First-principles data

In2Ga2SSe3 (space group P3m1), +4.5% biaxial strain in the (0001) plane, other dimensions held / PBE+D3(BJ) / average distance from each atom to its closest neighbor 2.587 angstrom / shortest bond length from S to its first coordination sphere 2.571 angstrom / longest S–neighbour distance in the first coordination sphere 2.571 angstrom
BaSrTi2O6 (space group Pm), +3% uniaxial strain along [100], other dimensions held / DFT-PBE / average distance from each atom to its closest neighbor 2.053 angstrom / shortest bond length from Ti to its first coordination sphere 1.834 angstrom / longest Ti–neighbour distance in the first coordination sphere 2.329 angstrom